Q: What does r²SCAN give for LiPbScO4 [Imma]?
A: The EFG V_zz (Sc) is -2.37 ×10²¹ V/m², the EFG asymmetry parameter η at the Sc site is 0.86, the absolute value of the nuclear quadrupole coupling constant of scandium is 12.6 MHz and the highest NQR transition frequency for Sc is 2.49 MHz.

Q: What does r²SCAN give for Al₉Rh₃Ca₂ [C2/c]?
A: The EFG V_zz (Ca) is -0.60 ×10²¹ V/m², the EFG asymmetry parameter η at the Ca site is 0.58, the absolute value of the nuclear quadrupole coupling constant of calcium is 0.592 MHz and the highest NQR transition frequency for Ca is 0.122 MHz.

Task: estimate the r²SCAN+rVV10 result for C₄H₁₀Cl₂FeN₂ [C2/c].
Answer: EFG V_zz (N) -7.14 ×10²¹ V/m², EFG asymmetry parameter η at the N site 0.27, absolute value of the nuclear quadrupole coupling constant of nitrogen 3.53 MHz, highest NQR transition frequency for N 2.89 MHz, EFG V_zz (Fe) 15.6 ×10²¹ V/m² and EFG asymmetry parameter η at the Fe site 0.14

Task: estimate the r²SCAN result for NH4RbSO4 [Pnma].
Answer: EFG V_zz (Rb) -2.75 ×10²¹ V/m², EFG asymmetry parameter η at the Rb site 0.79, absolute value of the nuclear quadrupole coupling constant of rubidium 8.88 MHz, highest NQR transition frequency for Rb 4.88 MHz, EFG V_zz (N) 0.72 ×10²¹ V/m² and EFG asymmetry parameter η at the N site 0.68

Q: What does r²SCAN give for seligmannite CuPbAsS₃?
A: The EFG V_zz (Cu) is -1.66 ×10²¹ V/m², the EFG asymmetry parameter η at the Cu site is 0.11, the absolute value of the nuclear quadrupole coupling constant of copper is 8.84 MHz and the highest NQR transition frequency for Cu is 4.43 MHz.

Q: What does r²SCAN give for WSc₂O₆ [P4₂/mnm]?
A: The EFG V_zz (Sc) is 1.76 ×10²¹ V/m², the EFG asymmetry parameter η at the Sc site is 0.08, the absolute value of the nuclear quadrupole coupling constant of scandium is 9.34 MHz, the highest NQR transition frequency for Sc is 2.00 MHz, the EFG V_zz (W) is -11.3 ×10²¹ V/m² and the EFG asymmetry parameter η at the W site is 0.51.

Q: What does r²SCAN give for AgPd₃Ca₂Sb₄ [P-4m2]?
A: The EFG V_zz (Ca) is 0.90 ×10²¹ V/m², the EFG asymmetry parameter η at the Ca site is 0.25, the absolute value of the nuclear quadrupole coupling constant of calcium is 0.888 MHz, the highest NQR transition frequency for Ca is 0.189 MHz, the EFG V_zz (Ag) is -0.67 ×10²¹ V/m² and the EFG asymmetry parameter η at the Ag site is 0.00.

Q: What does r²SCAN+rVV10 give for C₁₂H₁₄N₂O [P-1]?
A: The EFG V_zz (O) is -16.9 ×10²¹ V/m², the EFG asymmetry parameter η at the O site is 0.25, the absolute value of the nuclear quadrupole coupling constant of oxygen is 10.4 MHz and the highest NQR transition frequency for O is 3.10 MHz.

Q: What does r²SCAN give for YNi2 [Fd-3m]?
A: The EFG V_zz (Y) is 0.00 ×10²¹ V/m², the EFG V_zz (Ni) is -3.40 ×10²¹ V/m², the EFG asymmetry parameter η at the Ni site is 0.00, the absolute value of the nuclear quadrupole coupling constant of nickel is 13.3 MHz and the highest NQR transition frequency for Ni is 6.66 MHz.

Task: estimate the r²SCAN result for LaScB₂O₆ [R-3].
Answer: EFG V_zz (O) -5.30 ×10²¹ V/m², EFG asymmetry parameter η at the O site 0.90, absolute value of the nuclear quadrupole coupling constant of oxygen 3.28 MHz and highest NQR transition frequency for O 0.883 MHz

Q: What does r²SCAN give for YCr6S8 [R-3]?
A: The EFG V_zz (Y) is -10.3 ×10²¹ V/m², the EFG asymmetry parameter η at the Y site is 0.11, the EFG V_zz (Cr) is -2.82 ×10²¹ V/m², the EFG asymmetry parameter η at the Cr site is 0.14, the absolute value of the nuclear quadrupole coupling constant of chromium is 10.2 MHz and the highest NQR transition frequency for Cr is 5.12 MHz.

Task: estimate the r²SCAN result for HoK₃Si₂O₇ [P6₃/mcm].
Answer: EFG V_zz (Si) 2.65 ×10²¹ V/m² and EFG asymmetry parameter η at the Si site 0.18

Q: What does r²SCAN+U give for FeAgF₅ [C2/c]?
A: The EFG V_zz (Ag) is -14.2 ×10²¹ V/m², the EFG asymmetry parameter η at the Ag site is 0.20, the EFG V_zz (Fe) is 1.81 ×10²¹ V/m² and the EFG asymmetry parameter η at the Fe site is 0.85.

Task: estimate the r²SCAN+U result for UCrYO₆ [P-31c].
Answer: EFG V_zz (O) -3.31 ×10²¹ V/m², EFG asymmetry parameter η at the O site 0.93, absolute value of the nuclear quadrupole coupling constant of oxygen 2.05 MHz and highest NQR transition frequency for O 0.548 MHz

Task: estimate the r²SCAN result for Ru₃Sr₂B₅ [C2].
Answer: EFG V_zz (Sr) -8.73 ×10²¹ V/m², EFG asymmetry parameter η at the Sr site 0.32, absolute value of the nuclear quadrupole coupling constant of strontium 64.4 MHz and highest NQR transition frequency for Sr 10.6 MHz

Q: What does r²SCAN+rVV10 give for (ClO2)RhF5 [P21/c]?
A: The EFG V_zz (Rh) is -17.0 ×10²¹ V/m², the EFG asymmetry parameter η at the Rh site is 0.62, the EFG V_zz (Cl) is -18.7 ×10²¹ V/m², the EFG asymmetry parameter η at the Cl site is 0.36, the absolute value of the nuclear quadrupole coupling constant of chlorine is 37.0 MHz and the highest NQR transition frequency for Cl is 18.9 MHz.